Simulation summary

| Compound | Symmetry | Case | Method | Result |
|---|---|---|---|---|
| La$_{2}$Ir$_{4}$GeSn$_{3}$ | P$\bar{4}$m2 | - | r²SCAN | ΔH$_{f}$ -0.71 eV/atom |
| antifluorite magnesium germanide | - | under uniaxial strain of +2% in the [001] direction, other dimensions fixed | LDA | median photon energy of the optical transitions 2.577 eV |
| Y$_{4}$ZrN$_{5}$ | I4/m | - | PET-OMAD-S (machine-learned potential) | G$_{VRH}$ 138.5 GPa; Hill-averaged Young's modulus 335.4 GPa; elastic stiffness coefficient c$_{11}$ 383.9 GPa; elastic stiffness coefficient c$_{12}$ 100.6 GPa; elastic stiffness coefficient c$_{13}$ 93.10 GPa; elastic stiffness coefficient c$_{33}$ 396.9 GPa |
| TaPtSi | F-43m | - | r²SCAN | compression modulus 202 GPa |